Computed values

formula, space group, functional, result
C₈H₇N₃OS, P2₁/c, r2SCAN+rVV10, "electrons per atom (filled shells, C 2p) 2.5; band centre from the valence band top (filled shells, C 2p) -5.65 eV; electrons per atom (filled shells, H 1s) 0.6; band centre from the valence band top (filled shells, H 1s) -5.90 eV; electrons per atom (filled shells, O 2p) 4.6; band centre from the valence band top (filled shells, O 2p) -3.78 eV"
Zn₃Ba₂, Immm, r²SCAN, mean Bader basin volume (Ba) 32.6 Å³; mean Bader basin volume (Zn) 27.9 Å³
RbAgIrF6, C2, r²SCAN, hole mass (along a) 14 m_e
Ca3MnCl8, R-3m, r2SCAN+U+rVV10 shifted to the HSE06 gap, refractive index at long wavelengths 1.70; electronic permittivity 2.90; refractive index at 589 nm 1.73; birefringence at long wavelengths 0.040; birefringence at 589 nm 0.042; Abbe number 45